When indium gallium aluminum arsenide (In2GaAlAs4) (space group R3m) is calculated with HSE06, the volume is 25.6 Å³/atom. When the Co-Pt-Ni compound Co3Pt3Ni2 (space group Fmmm) is calculated with PBEsol, the volume is 12.4 Å³/atom. When ordered AlSb0.4As0.6 (space group Cm) is calculated with PET-OMAD-S (machine-learned potential), the volume is 25.2 Å³/atom. We ran r2SCAN on monoclinic copper germanium sulfide (+1% biaxial strain in the (010) plane) and found that its volume is 18.5 Å³/atom.